Simulation summary

r2SCAN run on hexagonal Au3 Mg1 Pd3 (space group P63/m), (0001) surface plane, 9.3 Å slab finished: density of states within about 0.2 eV of the Fermi level = 0.252 states/eV per atom
vdW-DF run on AgAl (space group P4/mmm) finished: density of states within about 0.2 eV of the Fermi level = 0.336 states/eV per atom
PBEsol run on tetragonal B1 V1 (space group I41/amd), (110) surface plane, 6.3 Å slab finished: density of states within about 0.2 eV of the Fermi level = 0.561 states/eV per atom
HSE06 run on N1 Sc2 Sn1, (11-20)-oriented film, ≈10-Å-thick layer with the outermost Sc substituted by Lu, indices in the ordered crystal's lattice basis finished: density of states within about 0.2 eV of the Fermi level = 0.368 states/eV per atom
r2SCAN+D3(BJ) run on tetragonal In3 Pd1 Sc4 (space group P4/mmm) finished: density of states within about 0.2 eV of the Fermi level = 0.657 states/eV per atom
LDA run on monoclinic O2 Ru1 (space group C2/m), (110) surface plane, 9.0 Å slab finished: density of states within about 0.2 eV of the Fermi level = 0.529 states/eV per atom
HSE06 run on cubic In1 Pd2 Ti1 (space group Fm-3m) finished: density of states within about 0.2 eV of the Fermi level = 0.651 states/eV per atom, mean Fermi velocity = 4.133 10⁵ m/s
HSE06 run on tetragonal Ir8 V1 (space group I4/mmm) finished: density of states within about 0.2 eV of the Fermi level = 0.670 states/eV per atom